When the As-H pair (As_Si–H_i) in α-quartz SiO2 (P3221, No. 154) (net spin moment: 1 μB for charge -1, 0 μB for charge -2, metastable defect configuration for charge -2) is calculated with r2SCAN meta-GGA (remark: it has rearranged away from the named sites; one charge is never the lowest (negative U); the pair isn't bound at some charges; one charge would lose its carrier to a band; such energies were too low in their lab check), the vertical absorption energy for exciting an electron from the defect at charge -2 to the conduction band is 1.77 eV and the vertical PL energy, valence band hole captured by the defect at q = -2 is 4.84 eV.